| formula | space group | case | functional | remark | result |
|---|---|---|---|---|---|
| LuScS₂Br₂ | - | neutral Lu vacancy in a sheet, vs. pure elements, 36 atoms/cell | r²SCAN+D3(BJ) | doubtful: it includes the strain energy of another functional's geometry | E_f 10.39 eV |
| LaPd₂GeSb | Cmme | Sn incorporated on the Ge sublattice, 1 in every 6 substituted | PET-MAD-S 1.6 (machine-learned potential) | - | substitutional energy 0.19 eV |
| Cu2TiTe3 | P21/m | - | HSE12s | doubtful | theoretical lowest direct bandgap 0.425 eV |
| ordered CdSe₀.₂₅S₀.₂₅Te₀.₅ | Pm | - | PBEsol0 | doubtful: it includes the strain energy of another functional's geometry | Cd₂SeTe–Cd₂STe mixing energy (R3m endmembers as reference) 0.137 meV atom⁻¹ |
| LaAg₅ | F4̄3m | neutral La vacancy, lanthanum-rich, 24 atoms/cell | WC | doubtful: it includes the strain energy of another functional's geometry | E_f 3.83 eV |
| MgV₂O₄ | Imma | Al incorporated on the Mg sublattice, 1 in every 4 substituted | HSE06 | doubtful: it includes the strain energy of another functional's geometry | substitutional energy -0.32 eV |
| V₂AlF₉ | P3̄m1 | Mn incorporated on the vanadium sublattice, 1 in every 6 substituted | BEEF-vdW | - | total magnetic moment per cell 14 μB; max. atomic spin moment ms 4.452 μB |
| HfNb₂Mo₃N₆ | P312 | W incorporated on the Nb sublattice (site 2 of 2), 1 in every 6 substituted | SevenNet-l3i5 (machine-learned potential) | - | substitutional energy 0.95 eV |
| ferroelectric lithium tantalate | R3c | Al incorporated on the Li sublattice, 1 in every 8 substituted | r2SCAN | - | a 5.126 Å; cell length c 13.90 Å; average of the 6 shortest interatomic distances from the doping site 1.942 Å; relative change in mean atomic volume 0.293 % |
| In₆Se₅S | P3m1 | P incorporated on the S sublattice, 1 in every 4 substituted | vdW-DF-cx | doubtful: the moment doesn't fit the electron count, so bands are partly filled on this k-mesh | total magnetic moment per cell 0.778 μB; max. atomic spin moment ms 0.276 μB |
| calcium hafnate | Cmcm | Na incorporated on the Ca sublattice (4-fold site), 1 in every 8 substituted | r2SCAN | - | a 7.956 Å; lattice parameter b 8.019 Å; cell length c 8.053 Å; average of the 4 shortest interatomic distances from the doping site 2.390 Å; relative change in mean atomic volume -0.149 % |
| WMn₂Pt₉ | P4/mmm | neutral H interstitial, supercell size: 24 atoms | r2SCAN | - | maximum displacement of a host atom from its unrelaxed position 0.092 Å |
| B2 PdCu | Pm-3m | Mg substituting for Cu, 1 in 16 | HSE06 | - | substitutional energy -1.87 eV |
| Ba5Bi3O | Fmmm | neutral Ba vacancy (12-fold site), 36-atom cell, from the pure elements | LDA | doubtful: it includes the strain energy of another functional's geometry | E_f 2.91 eV |
| ordered Mg₀.₅Hg₀.₅Se₀.₁₂₅S₀.₁₂₅Te₀.₇₅ | Cm | - | r²SCAN+rVV10 | doubtful: it includes the strain energy of another functional's geometry | formation energy -0.61 eV/atom |
| CsTlO2 | R-3m | (11-20) surface, 5.3 Å film | WC | - | electron affinity (EA) 2.71 eV |